Simulation summary

| Compound | Case | Functional | Density of states within about 0.2 eV of the Fermi energy [states/eV per atom] | Average band velocity magnitude at E_F [10⁵ m/s] |
|---|---|---|---|---|
| L21 TiCu₂Al | +2.4% isotropic strain within the (111) plane | SCAN | 0.412 | 5.231 |